{"compound": "AlCl3", "space_group": "R-3", "system": "two-dimensional crystal, 2 monolayers", "method": "HSE06+D3", "mean distance to the closest neighbouring atom [Å]": 2.319, "thickness excluding van der Waals radii [Å]": 8.669, "mean spacing of neighbouring layers [Å]": 6.021}
{"compound": "Co", "system": "(0001) slab, around 10 Å in thickness", "method": "DFT-r2SCAN", "net spin moment [μB/atom]": 1.83}
{"compound": "RuCu2Al3", "space_group": "P4/mmm", "system": "(101)-oriented surface, t_film = 14.2 Å", "method": "DFT-HSE06", "computed band gap [eV]": 0.00}
{"compound": "La3Co3Sb", "space_group": "P63/m", "system": "(0001) surface, 8.5 Å film", "method": "DFT-r2SCAN", "net spin moment [μB/atom]": 0.12}
{"compound": "BaCaMg", "space_group": "I4mm", "system": "point defect Ag_Mg, 1 out of 9", "method": "BEEF-vdW", "remark": "doubtful: it includes the strain energy of another functional's geometry", "substitution energy E_sub [eV]": -0.42}
{"compound": "La5RuSn2", "space_group": "Pbam", "system": "(010) surface, 12.5 Å film", "method": "DFT-r2SCAN", "density of electronic states g(E) within roughly 0.2 eV on either side of the Fermi level [states/eV per atom]": 0.928}
{"compound": "MgHf2In", "space_group": "P4/mmm", "method": "DFT-HSE06", "computed band gap [eV]": 0.00}
{"compound": "AuGa", "space_group": "Pnma", "system": "(110)-oriented surface, t_film = 7.8 Å", "method": "SG4", "remark": "doubtful", "density of electronic states g(E) within roughly 0.2 eV on either side of the Fermi level [states/eV per atom]": 0.301}